First-principles data

formula  space group  theory  remark  result
junction between AlxGa1−xAs (x = 0.9375) and Al0.5Ga0.5As0.75P0.25 on GaAs(001)  -  HSE06+SOC  -  conduction band offset of the second layer with respect to the first layer 0.104 eV; valence band offset of the first layer with respect to the second layer -0.173 eV; calculated band gap Eg of the first layer 1.97 eV; calculated band gap Eg of the second layer 1.90 eV
6H SiC(0001)B on I4/m Ba2CaWO6(101)  -  r²SCAN+rVV10 with HSE06 band edges  -  valence band offset of the film with respect to the substrate 2.79 eV; conduction band offset of the film with respect to the substrate 1.46 eV
Mg3Sn on amorphous HfSiO4  -  r²SCAN with HSE06 band edges  a learned potential made the glass; doubtful  p-SBH 5.15 eV
P-3m1 Ni2In3(0001) on F-43m ZnS(110)  -  r²SCAN+rVV10 with HSE06 band edges  this method failed a lab check: a barrier's change between two metals on one substrate  n-SBH 1.64 eV; p-SBH 1.77 eV
rhombohedral Al2O3(01-12)/RbI(110) interface, fit 2  -  r²SCAN+rVV10  -  ideal work of separation 0.332 J m-2; shortest interatomic distance across the interface 2.87 Å; interfacial dipole 0.788 eV
P63/mmc Dy(10-10) on P21/c La2Si2O7(001)  -  r²SCAN+rVV10  -  shortest interatomic distance across the interface 2.23 Å; interfacial dipole 1.01 eV
MoP(10-10) deposited on CaSc2O4(100), fit 4  -  r²SCAN+rVV10 with HSE06 band edges  this method failed a lab check: a barrier's change between two metals on one substrate  n-SBH 1.97 eV; p-SBH 3.23 eV
1L-WSSe/1L-ZrS2  -  HSE06 with r²SCAN's spin-orbit shift  -  calculated band gap Eg of the bottom layer 1.98 eV; calculated band gap Eg of the top layer 1.90 eV
Al(100)/KNiF3(100) interface  -  r²SCAN+rVV10  -  shortest interatomic distance across the interface 1.88 Å; interfacial dipole 0.376 eV
TiO2(100) [P42/mnm]/CrN(100) interface  -  r²SCAN+rVV10  -  ideal work of separation 1.62 J m-2; shortest interatomic distance across the interface 1.93 Å; interfacial dipole 1.53 eV
C2/c BiO2(001) on R-3m MgAl2Se4(0001), fit 2  -  r²SCAN+rVV10  -  ideal work of separation 0.544 J m-2; shortest interatomic distance across the interface 1.73 Å; interfacial dipole 1.11 eV
Al(100)/SrN2O6(100) interface  -  r²SCAN+rVV10  this method failed a lab check: work of separation  ideal work of separation 4.86 J m-2
R-3m Sb2Te3(0001) on Fdd2 Sr3As4(010)  -  r²SCAN+rVV10  -  ideal work of separation 0.482 J m-2; shortest interatomic distance across the interface 2.83 Å; interfacial dipole 1.18 eV
Fm-3m Ag(111) on R-3m RbSmSe2(0001)  -  r²SCAN+rVV10  this method failed a lab check: work of separation  ideal work of separation 0.303 J m-2
Cu(111)/ε-GaSe(0001) interface, fit 2  -  r²SCAN+rVV10  -  shortest interatomic distance across the interface 2.50 Å; interfacial dipole 0.950 eV
ilmenite-type CaSnO3(0001)/rhombohedral Al2O3(0001) interface  -  r²SCAN+rVV10  -  ideal work of separation 2.01 J m-2; shortest interatomic distance across the interface 1.83 Å; interfacial dipole -2.13 eV
BaO2H2(001)/SrCaGe(001) heterojunction  -  r²SCAN+rVV10 with HSE06 band edges  -  valence band offset of the film with respect to the substrate -4.75 eV; conduction band offset of the film with respect to the substrate 0.868 eV
P6/mmm NbB2(10-11) on P63/mmc WSe2(0001)  -  r²SCAN+rVV10  -  shortest interatomic distance across the interface 2.86 Å; interfacial dipole 0.308 eV
Sn2Cd2Sb3N  C2, no. 5  r2SCAN  -  mass density 6.07 g/cc; signed distance to the hull of all other phases (positive above) 146 meV atom⁻¹; cohesive energy 2.56 eV per atom; Fermi-level density of states 0.01 per eV per atom
Hf2Ge(101)/GaSe(0001) [P63/mmc] interface  -  r²SCAN+rVV10  this method failed a lab check: work of separation  ideal work of separation 0.700 J m-2
Cu(111)/PbS(100) interface  -  r²SCAN+rVV10  -  shortest interatomic distance across the interface 2.41 Å; interfacial dipole 1.16 eV
junction between InxGa1−xAs (x = 0.5) and CdS on InP(110)  -  HSE06+SOC  this method failed a lab check: barrier for electrons  conduction band offset of the second layer with respect to the first layer 0.0503 eV
SnSe2(0001)/BaO(100) heterojunction  -  r²SCAN+rVV10 with HSE06 band edges  -  valence band offset of the film with respect to the substrate -0.390 eV; conduction band offset of the film with respect to the substrate -2.35 eV
I4/mmm Ba2ZrO4(001) on I4/m Ba2CaWO6(001)  -  r²SCAN+rVV10 with HSE06 band edges  -  valence band offset of the film with respect to the substrate 0.200 eV; conduction band offset of the film with respect to the substrate 0.565 eV